Relaxed structures from a DFT study of these cases:
- an O vacancy with added S near the interface of amorphous HfO2 on amorphous Al2O3
- an O vacancy near the interface of amorphous HfO2 on amorphous Al2O3

They can include metastable forms and reference structures, such as a clean host or a free molecule. Learned potentials proposed many of the starting structures, and made any amorphous part.

A periodic cell (Al52Hf40O157S), relaxed in r2SCAN:
250
Lattice="11 0 0 0 11 0 0 0 23.3476" pbc="T T T"
Al 7.782 5.752 0.003
Al 3.309 7.178 0.062
O 0.751 4.533 0.156
Hf 0.047 6.579 0.249
Hf 1.178 9.534 0.365
O 2.412 0.195 0.526
Hf 4.699 2.296 0.458
O 9.668 3.115 0.531
O 3.753 5.469 0.556
O 7.095 7.267 0.637
Hf 8.17 1.862 0.798
Hf 4.516 10.003 1.002
O 10.033 8.246 1.13
Hf 8.056 8.965 1.077
O 1.675 7.631 1.272
O 4.414 7.835 1.363
O 8.585 10.994 1.412
O 7.501 4.994 1.605
O 0.983 1.966 1.676
Hf 5.399 5.827 1.842
O 6.314 9.828 1.809
O 4.425 1.115 2.006
O 5.081 3.753 1.952
O 10.233 5.69 2.031
Hf 0.084 3.792 2.151
O 0.826 9.93 2.346
O 7.066 1.778 2.581
Hf 2.354 0.742 2.739
O 3.392 9.926 2.661
O 1.674 4.424 3.041
Hf 10.706 8.309 3.097
O 8.488 9.075 3.14
Hf 2.939 7.992 3.156
Hf 8.472 5.305 3.364
O 3.957 6.286 3.358
Hf 7.379 10.913 3.373
O 9.566 3.511 3.524
O 6.61 6.497 3.466
Hf 5.324 2.623 3.671
O 1.217 7.173 3.863
O 3.489 1.85 4.099
O 9.494 7.017 4.152
O 7.101 3.964 4.313
O 9.018 0.534 4.407
O 1.308 0.833 4.429
O 4.541 4.247 4.567
Hf 2.651 5.1 4.59
Hf 7.554 7.997 4.714
O 6.342 9.742 4.665
Hf 8.442 2.476 5.004
O 3.318 8.485 5.023
O 10.84 9.12 4.966
O 6.521 1.522 5.088
Hf 10.801 0.08 5.437
Hf 5.838 5.589 5.463
O 7.896 6.028 5.535
O 1.943 3.505 5.584
O 5.868 7.574 5.88
O 4.243 0.229 6.037
Hf 10.887 7.197 6.007
Hf 2.682 1.573 6.066
O 10.353 2.013 6.073
O 10.342 5.151 6.08
Hf 4.734 9.278 6.097
O 1.621 6.054 6.191
O 8.523 8.745 6.211
O 4.374 2.753 6.736
O 4.064 5.689 6.675
O 8.323 3.238 6.819
O 1.468 10.98 6.789
Hf 5.693 1.266 7.242
Hf 0.884 4.189 7.161
O 6.493 4.947 7.27
Hf 8.616 5.199 7.268
O 7.812 0.908 7.416
O 1.168 8.209 7.361
O 9.982 10.648 7.405
Hf 7.988 9.928 7.616
O 9.801 7.078 7.716
O 5.967 10.187 7.702
O 1.696 2.41 7.827
Hf 2.753 6.96 7.836
Hf 9.567 1.811 7.981
O 3.873 8.7 7.976
Hf 4.825 4.213 8.091
Hf 0.723 9.955 8.342
O 10.211 3.846 8.408
O 2.045 5.129 8.518
O 3.906 0.836 8.55
O 6.025 2.609 8.806
O 8.419 5.677 9.221
O 0.085 0.862 9.352
O 8.476 9.334 9.418
O 4.539 5.809 9.462
Hf 4.339 10.163 9.546
O 3.73 3.271 9.567
Hf 2.219 1.699 9.678
O 2.132 10.407 9.743
Hf 9.433 7.371 9.775
O 8.922 2.105 9.859
O 0.119 8.601 9.889
O 2.519 7.173 9.985
O 5.816 8.658 10.074
Hf 9.306 4.089 10.323
O 5.907 0.201 10.429
Hf 2.873 4.928 10.498
O 1.434 3.571 10.553
Hf 5.412 2.327 10.82
Hf 4.514 7.384 10.827
O 10.326 5.895 10.935
Hf 7.273 9.76 11.072
Hf 10.158 0.993 11.245
O 3.623 1.296 11.225
S 7.191 4.205 11.342
O 3.586 9.132 11.31
O 8.299 7.837 11.415
Hf 1.462 9.01 11.383
O 1.166 1.411 11.72
O 8.263 0.376 11.774
O 4.364 3.937 11.838
O 10.182 3.006 11.875
O 10.888 10.148 12.046
Al 0.911 3.229 12.192
O 3.326 6.144 12.198
O 5.822 6.714 12.276
Al 10.621 6.159 12.643
Al 2.68 1.182 12.749
O 6.274 1.915 12.717
Al 5.099 5.177 12.849
O 0.902 7.47 12.763
Al 7.403 7.323 12.888
O 6.918 9.146 12.996
O 0.763 4.855 13.052
Al 7.971 1.377 13.284
O 2.016 10.404 13.258
O 2.162 2.867 13.44
O 8.909 6.09 13.386
O 9.831 0.911 13.563
Al 2.372 6.736 13.588
O 4.101 0.624 13.75
Al 0.238 10.724 13.834
O 6.379 4.501 14.031
Al 8.121 4.556 14.074
O 3.354 8.149 14.105
Al 5.521 1.491 14.226
O 8.566 2.867 14.194
Al 3.472 9.986 14.314
O 4.388 5.697 14.504
O 6.979 0.473 14.597
Al 1.506 4.094 14.683
O 6.708 7.297 14.732
Al 6.775 9.7 14.666
Al 10.165 2.163 14.88
O 0.789 1.179 14.965
Al 4.808 7.48 14.987
O 1.915 5.861 15.095
O 5.1 9.444 15.248
O 10.682 9.662 15.157
O 10.789 3.85 15.304
Al 5.291 4.45 15.39
O 5.142 2.65 15.582
O 8.12 9.177 15.696
O 8.336 5.195 15.828
Al 8.113 7.326 15.921
O 3.016 10.782 15.854
O 2.354 3.214 16.025
Al 2.145 1.343 16.06
O 9.909 7.087 16.136
O 9.528 1.252 16.262
Al 10.193 5.199 16.421
Al 9.228 10.441 16.358
Al 10.986 8.482 16.456
O 4.222 7.234 16.653
Al 2.252 6.277 16.831
O 5.796 4.887 17.021
O 1.556 7.944 17.144
Al 4.252 10.266 17.073
Al 5.481 2.283 17.336
Al 7.595 4.702 17.413
O 0.667 5.535 17.36
O 7.196 2.855 17.463
O 7.294 7.105 17.504
O 7.979 0.012 17.645
O 5.323 0.597 17.595
Al 8.497 1.683 17.59
O 10.307 9.724 17.601
O 2.493 1.545 17.769
Al 2.493 3.381 17.814
Al 5.535 7.535 17.797
O 9.522 4.403 17.938
O 3.139 5.154 17.936
O 5.438 9.241 17.98
O 2.888 10.064 18.262
O 4.363 3.136 18.5
Al 4.833 4.952 18.559
Al 6.704 10.323 18.628
Al 2.032 8.651 18.708
O 1.102 3.541 18.944
Al 0.116 5.063 19.035
O 9.155 2.062 19.154
O 7.587 5.154 19.152
O 5.243 6.577 19.212
Al 10.628 10.386 19.221
Al 2.629 0.513 19.294
Al 7.953 7.02 19.295
O 0.795 0.645 19.542
O 9.676 6.922 19.506
O 7.544 8.909 19.455
Al 8.782 3.849 19.616
O 0.604 9 19.677
O 1.065 6.266 19.995
O 2.994 7.936 19.975
O 6.658 0.437 20.114
Al 0.916 2.313 20.205
O 2.671 2.002 20.329
O 5.292 4.452 20.335
O 9.403 10.77 20.395
Al 8.233 1.272 20.524
Al 3.905 3.209 20.46
Al 10.947 7.575 20.476
O 10.233 4.243 20.559
O 3.732 10.666 20.574
O 7.767 3.029 20.828
Al 2.643 6.336 20.818
Al 5.703 6.126 21.018
O 7.224 7.048 21.012
O 2.921 4.557 21.15
Al 7.207 8.796 21.178
Al 3.934 8.905 21.169
Al 5.25 0.321 21.28
O 5.023 2.254 21.454
O 5.614 9.398 21.556
Al 6.352 3.51 21.655
O 4.293 6.99 21.742
O 0.449 2.437 21.927
Al 9.525 10.65 22.147
O 0.055 8.112 22.175
O 8.491 1.059 22.294
Al 10.368 3.897 22.371
O 6.401 5.126 22.423
O 8.353 9.339 22.423
O 1.93 6.394 22.48
O 9.441 5.566 22.729
O 3.091 8.973 22.823
Al 2.502 4.587 22.939
O 0.076 10.973 22.876
O 5.182 0.403 23.055
O 2.828 2.824 23.249
Al 1.342 1.579 23.282
O 6.617 2.748 23.293

A periodic cell (Al52Hf40O157S, charge +1, net moment 1 μB), relaxed in r2SCAN:
250
Lattice="11 0 0 0 11 0 0 0 23.3476" pbc="T T T"
Al 7.791 5.757 0.001
Al 3.32 7.174 0.054
O 0.758 4.53 0.151
Hf 0.059 6.575 0.223
Hf 1.179 9.522 0.37
O 2.418 0.186 0.543
Hf 4.7 2.309 0.463
O 9.676 3.116 0.536
O 3.766 5.466 0.555
O 7.1 7.263 0.649
Hf 8.177 1.865 0.819
Hf 4.525 10.008 0.99
O 10.058 8.244 1.126
Hf 8.079 8.951 1.091
O 1.682 7.616 1.268
O 4.42 7.831 1.36
O 8.58 10.988 1.436
O 7.524 4.993 1.606
O 0.979 1.953 1.677
Hf 5.418 5.826 1.831
O 6.315 9.816 1.817
O 4.439 1.132 2.014
O 5.098 3.761 1.963
Hf 0.098 3.788 2.137
O 10.275 5.724 2.05
O 0.865 9.869 2.367
O 7.1 1.782 2.636
Hf 2.35 0.721 2.736
O 3.435 9.931 2.672
O 1.708 4.391 3.01
Hf 2.986 7.989 3.135
Hf 10.786 8.175 3.078
O 8.48 9.038 3.147
Hf 8.475 5.287 3.368
O 4.015 6.287 3.378
Hf 7.381 10.884 3.359
O 9.572 3.501 3.514
O 6.641 6.501 3.477
Hf 5.302 2.62 3.679
O 1.314 7.064 3.817
O 3.47 1.826 4.099
O 9.509 6.98 4.178
O 7.1 3.971 4.316
O 8.996 0.503 4.426
O 1.278 0.815 4.42
O 4.509 4.232 4.576
Hf 2.609 5.145 4.562
Hf 7.57 7.984 4.73
O 6.411 9.753 4.754
O 10.886 9.053 4.926
Hf 8.432 2.458 4.982
O 3.316 8.465 5.021
O 6.487 1.552 5.137
Hf 10.786 0.014 5.408
Hf 5.808 5.596 5.43
O 1.916 3.514 5.554
O 7.877 6.019 5.584
O 5.882 7.581 5.898
O 4.21 0.207 6.041
Hf 2.641 1.554 6.038
O 10.327 1.973 6.066
O 10.253 5.115 6.115
Hf 10.713 7.179 6.072
Hf 4.717 9.261 6.107
O 1.512 6.051 6.194
O 8.64 8.639 6.237
O 4.015 5.739 6.622
O 4.3 2.72 6.722
O 8.288 3.181 6.829
O 1.438 10.939 6.783
Hf 0.86 4.171 7.114
Hf 5.665 1.257 7.213
O 6.403 4.901 7.247
Hf 8.515 5.124 7.31
O 1.046 8.176 7.392
O 9.947 10.617 7.389
O 7.778 0.855 7.461
Hf 7.954 9.87 7.582
O 5.931 10.165 7.715
O 1.646 2.378 7.804
Hf 2.675 6.959 7.784
O 9.707 6.953 7.821
Hf 9.538 1.758 7.96
Hf 4.69 4.213 8.037
O 3.816 8.681 7.966
Hf 0.686 9.945 8.341
O 10.208 3.819 8.397
O 2.167 5.038 8.433
O 3.873 0.82 8.56
O 5.958 2.616 8.775
O 0.057 0.822 9.349
O 8.34 5.558 9.337
O 8.436 9.306 9.393
O 4.592 5.731 9.511
Hf 4.307 10.138 9.53
Hf 2.176 1.673 9.649
O 3.676 3.23 9.573
O 2.102 10.388 9.739
Hf 9.405 7.356 9.822
O 8.948 2.1 9.867
O 2.514 7.074 9.935
O 0.078 8.582 9.926
O 5.799 8.646 10.059
Hf 9.463 4.051 10.292
O 5.874 0.19 10.437
O 1.34 3.612 10.53
Hf 2.856 4.912 10.487
Hf 5.333 2.289 10.739
Hf 4.514 7.349 10.792
O 10.348 5.899 10.946
Hf 7.245 9.76 11.064
O 3.59 1.266 11.199
S 7.195 4.201 11.224
Hf 10.155 0.971 11.252
O 3.549 9.085 11.274
O 8.278 7.84 11.439
Hf 1.436 9.019 11.397
O 1.158 1.425 11.701
O 8.261 0.359 11.772
O 4.381 3.929 11.823
O 10.156 2.985 11.915
O 10.891 10.154 12.077
Al 0.899 3.227 12.197
O 3.333 6.133 12.204
O 5.836 6.69 12.237
O 6.345 2.036 12.637
Al 2.679 1.19 12.739
Al 10.63 6.159 12.661
Al 5.045 5.204 12.847
O 0.912 7.472 12.769
Al 7.379 7.332 12.912
O 6.877 9.155 12.989
O 0.754 4.846 13.058
Al 8.006 1.399 13.268
O 2.032 10.436 13.262
O 2.167 2.872 13.426
O 8.916 6.08 13.382
O 9.831 0.922 13.572
Al 2.393 6.766 13.595
O 4.148 0.655 13.696
Al 0.249 10.746 13.86
O 6.417 4.542 13.967
O 3.379 8.178 14.094
Al 5.543 1.578 14.15
O 8.577 2.902 14.179
Al 8.156 4.599 14.157
Al 3.506 10.023 14.303
O 6.968 0.527 14.53
O 4.415 5.725 14.51
Al 6.775 9.76 14.645
Al 1.511 4.11 14.684
O 6.726 7.299 14.733
Al 10.169 2.187 14.889
O 0.789 1.204 14.97
Al 4.824 7.517 15
O 1.933 5.878 15.088
O 5.118 9.471 15.244
O 10.696 9.68 15.171
O 10.79 3.875 15.313
Al 5.354 4.494 15.371
O 5.18 2.7 15.539
O 8.118 9.225 15.673
O 3.05 10.832 15.83
O 8.347 5.213 15.861
Al 8.116 7.384 15.942
O 2.363 3.232 16.019
Al 2.152 1.37 16.062
O 9.908 7.114 16.141
O 9.521 1.274 16.261
Al 10.206 5.224 16.442
Al 9.239 10.462 16.368
Al 10.998 8.5 16.47
O 4.238 7.264 16.658
Al 2.267 6.296 16.83
O 5.823 4.914 17.016
O 1.571 7.963 17.14
Al 4.268 10.304 17.069
Al 5.494 2.314 17.307
Al 7.612 4.713 17.439
O 0.683 5.558 17.361
O 7.209 2.877 17.455
O 7.302 7.147 17.515
O 5.34 0.632 17.573
Al 8.501 1.699 17.603
O 10.311 9.74 17.61
O 7.989 0.026 17.653
O 2.506 1.565 17.766
Al 2.514 3.399 17.811
Al 5.542 7.569 17.814
O 3.155 5.176 17.93
O 9.541 4.423 17.954
O 5.447 9.276 17.985
O 2.899 10.086 18.245
O 4.38 3.159 18.481
Al 4.849 4.971 18.553
Al 6.719 10.341 18.645
Al 2.054 8.671 18.704
O 1.123 3.555 18.942
Al 0.139 5.071 19.039
O 9.155 2.081 19.165
O 7.604 5.173 19.167
O 5.259 6.592 19.217
Al 10.643 10.404 19.23
Al 2.643 0.529 19.29
Al 7.962 7.043 19.31
O 0.81 0.664 19.539
O 9.684 6.952 19.51
O 7.543 8.925 19.477
Al 8.802 3.868 19.636
O 0.626 9.019 19.675
O 1.081 6.284 19.988
O 3.013 7.949 19.97
O 6.669 0.458 20.124
Al 0.938 2.329 20.206
O 2.693 2.015 20.324
O 5.314 4.459 20.329
O 9.418 10.789 20.405
Al 8.247 1.288 20.543
Al 3.927 3.222 20.455
Al 10.965 7.595 20.468
O 10.261 4.257 20.564
O 3.746 10.675 20.569
Al 2.658 6.345 20.811
O 7.801 3.052 20.864
Al 5.713 6.131 21.022
O 7.233 7.055 21.029
O 2.938 4.564 21.145
Al 7.212 8.803 21.201
Al 3.943 8.916 21.171
Al 5.258 0.336 21.286
O 5.038 2.268 21.461
O 5.619 9.411 21.58
Al 6.367 3.516 21.67
O 4.302 6.996 21.742
O 0.456 2.432 21.925
O 0.073 8.121 22.17
Al 9.535 10.655 22.157
O 8.494 1.058 22.316
Al 10.376 3.89 22.37
O 6.398 5.132 22.438
O 8.37 9.339 22.436
O 1.941 6.39 22.473
O 9.447 5.562 22.733
O 3.096 8.973 22.825
Al 2.511 4.584 22.933
O 0.083 10.977 22.895
O 5.183 0.419 23.061
O 2.827 2.821 23.25
Al 1.341 1.568 23.284
O 6.627 2.75 23.313

A periodic cell (Al52Hf40O157S, charge +3, net moment 1 μB), relaxed in r2SCAN:
250
Lattice="11 0 0 0 11 0 0 0 23.3476" pbc="T T T"
Al 3.332 7.135 0.046
O 0.75 4.495 0.15
Hf 0.079 6.541 0.232
Hf 4.681 2.267 0.448
Hf 1.206 9.475 0.35
O 9.653 3.095 0.515
O 2.426 0.154 0.561
O 3.786 5.418 0.556
O 7.143 7.233 0.658
Hf 8.167 1.839 0.797
Hf 4.541 9.976 0.989
O 10.112 8.239 1.143
Hf 8.111 8.915 1.061
O 1.767 7.594 1.213
O 4.443 7.77 1.391
O 8.611 10.978 1.468
O 7.5 4.958 1.602
O 0.948 1.909 1.667
Hf 5.439 5.786 1.814
O 6.351 9.784 1.771
O 4.452 1.103 2.029
O 5.073 3.734 2.034
O 10.213 5.672 2.043
Hf 0.049 3.742 2.119
O 0.91 9.843 2.375
O 7.076 1.745 2.649
Hf 2.301 0.669 2.725
O 3.473 9.899 2.7
O 1.668 4.39 2.941
Hf 3.015 7.953 3.096
Hf 10.765 8.218 3.12
O 8.5 9.012 3.147
Hf 8.462 5.284 3.35
Hf 7.441 10.855 3.31
O 4.049 6.193 3.45
O 6.641 6.491 3.484
Hf 5.281 2.507 3.638
O 9.534 3.498 3.553
O 1.318 7.056 3.685
O 3.417 1.815 4.074
O 9.484 6.971 4.211
O 7.038 4.005 4.345
O 1.198 0.867 4.412
O 8.934 0.556 4.51
Hf 2.474 5.197 4.507
O 4.418 4.151 4.645
Hf 7.51 7.974 4.718
O 6.366 9.762 4.679
O 10.852 9.11 4.942
O 3.244 8.402 5.038
Hf 8.369 2.523 5.053
O 6.437 1.61 5.219
Hf 10.727 0.074 5.451
O 1.808 3.554 5.487
Hf 5.765 5.621 5.496
O 7.788 6.067 5.7
O 5.779 7.608 5.854
O 4.154 0.301 6.034
Hf 2.554 1.625 5.997
O 1.358 6.123 6.044
Hf 4.664 9.345 5.994
Hf 10.507 7.267 6.144
O 10.25 2.071 6.171
O 10.075 5.182 6.207
O 8.61 8.683 6.204
O 3.858 5.687 6.571
O 4.296 2.898 6.658
O 1.383 0.051 6.795
O 8.138 3.238 6.913
Hf 0.68 4.219 7.005
Hf 5.635 1.331 7.2
O 6.301 5.111 7.432
O 0.914 8.25 7.368
O 9.882 10.676 7.411
Hf 8.407 5.162 7.499
O 7.688 0.896 7.615
Hf 2.615 7.038 7.574
Hf 7.912 9.895 7.582
O 5.867 10.201 7.622
O 1.654 2.515 7.784
O 3.712 8.775 7.848
O 9.511 7.029 7.901
Hf 9.432 1.828 8.071
Hf 4.627 4.277 8.177
O 10.159 3.824 8.411
O 1.526 5.458 8.408
Hf 0.644 10.02 8.364
O 3.876 0.968 8.533
O 5.837 2.726 8.816
O 4.057 6.042 9.185
O 10.978 0.904 9.372
O 8.403 9.311 9.363
Hf 4.32 10.152 9.371
Hf 2.208 1.796 9.602
O 3.297 3.626 9.626
O 8.475 5.477 9.597
O 2.142 10.491 9.685
Hf 9.466 7.427 9.883
O 5.774 8.589 9.925
O 0.025 8.76 9.936
O 8.858 2.31 10.01
O 2.31 7.405 10.122
O 5.925 0.154 10.28
Hf 2.226 5.284 10.27
Hf 9.763 4.092 10.394
O 0.943 3.688 10.47
Hf 4.424 7.381 10.716
Hf 5.559 2.219 10.824
O 10.79 6.075 10.855
Hf 7.205 9.754 11.007
O 3.719 1.52 11.172
O 3.683 9.22 11.201
Hf 10.216 0.924 11.32
O 5.388 4.067 11.395
O 8.264 7.924 11.442
Hf 1.588 9.075 11.351
O 1.299 1.446 11.616
O 8.332 0.264 11.754
O 3.399 5.859 12.043
O 10.21 2.866 12.099
O 5.756 6.73 12.134
O 10.996 10.169 12.107
Al 0.977 3.167 12.209
Al 0.126 6.297 12.585
Al 2.806 1.183 12.694
O 6.518 1.929 12.651
Al 5.111 5.164 12.698
S 8.536 5.47 12.665
Al 7.2 7.444 12.813
O 1.334 7.536 12.776
O 0.971 4.821 12.964
O 6.742 9.213 12.951
O 2.151 10.437 13.221
Al 8.096 1.215 13.332
O 2.328 2.862 13.382
O 9.624 6.477 13.463
O 4.287 0.604 13.602
O 9.876 0.791 13.638
Al 2.735 6.647 13.611
Al 0.355 10.675 13.888
O 6.212 4.303 13.989
O 3.611 8.17 13.973
Al 5.643 1.527 14.171
Al 3.628 10.01 14.258
O 8.533 2.642 14.393
Al 7.905 4.215 14.36
O 4.379 5.738 14.369
O 7.018 0.445 14.592
O 6.781 7.282 14.647
Al 1.574 4.094 14.663
Al 6.817 9.705 14.664
O 0.894 1.191 14.912
Al 10.243 2.095 14.923
Al 4.931 7.53 15.004
O 1.988 5.857 15.073
O 10.843 3.823 15.235
O 10.808 9.618 15.2
O 5.189 9.444 15.321
Al 5.116 4.4 15.372
O 5.132 2.578 15.571
O 8.195 9.164 15.633
O 8.329 5.161 15.798
O 3.158 10.838 15.778
Al 8.17 7.337 15.905
Al 2.245 1.355 16.025
O 2.458 3.241 15.991
O 9.929 7.042 16.186
O 9.681 1.198 16.345
Al 10.226 5.164 16.391
Al 9.294 10.405 16.387
Al 0.03 8.422 16.493
O 4.311 7.193 16.613
Al 2.261 6.24 16.834
O 5.785 4.841 16.959
Al 4.313 10.261 17.064
O 1.606 7.899 17.162
Al 5.518 2.257 17.331
O 0.7 5.474 17.327
O 7.234 2.836 17.409
Al 7.598 4.689 17.409
O 7.318 7.076 17.465
O 5.377 0.577 17.636
Al 8.541 1.661 17.583
O 10.317 9.643 17.632
O 8.005 10.989 17.615
O 2.53 1.545 17.736
Al 2.524 3.373 17.812
Al 5.57 7.525 17.807
O 9.525 4.386 17.9
O 3.176 5.14 17.926
O 5.458 9.223 18.008
O 2.906 10.055 18.204
O 4.401 3.119 18.493
Al 4.871 4.928 18.548
Al 6.729 10.322 18.627
Al 2.082 8.638 18.712
O 1.126 3.519 18.933
Al 0.138 5.043 19.023
O 7.594 5.132 19.14
O 9.143 2.06 19.162
O 5.281 6.547 19.204
Al 10.665 10.357 19.225
Al 2.663 0.494 19.262
Al 7.989 7.005 19.288
O 7.576 8.888 19.447
O 0.829 0.625 19.51
O 9.713 6.89 19.493
Al 8.796 3.836 19.616
O 0.656 8.984 19.692
O 1.108 6.246 19.964
O 3.044 7.912 19.968
O 6.693 0.422 20.126
Al 0.951 2.285 20.189
O 2.706 1.974 20.309
O 5.332 4.426 20.335
Al 3.941 3.182 20.447
O 9.44 10.773 20.396
Al 8.256 1.265 20.54
O 10.255 4.242 20.538
Al 10.988 7.547 20.46
O 3.769 10.633 20.546
Al 2.678 6.302 20.799
O 7.823 3.032 20.89
Al 5.733 6.103 21.014
O 7.257 7.024 21.012
O 2.954 4.52 21.142
Al 7.241 8.777 21.172
Al 3.978 8.881 21.162
Al 5.272 0.3 21.273
O 5.048 2.235 21.467
O 5.652 9.384 21.58
Al 6.37 3.495 21.67
O 4.324 6.962 21.745
O 0.448 2.402 21.907
Al 9.56 10.631 22.137
O 0.096 8.073 22.172
O 8.488 1.012 22.324
Al 10.375 3.869 22.339
O 6.41 5.112 22.444
O 8.403 9.306 22.423
O 1.955 6.339 22.462
O 9.466 5.546 22.724
O 3.144 8.952 22.828
Al 2.51 4.547 22.925
O 0.104 10.945 22.888
O 5.163 0.392 23.057
Al 1.327 1.528 23.27
O 6.602 2.74 23.338
O 2.813 2.78 23.251
Al 7.812 5.725 23.337
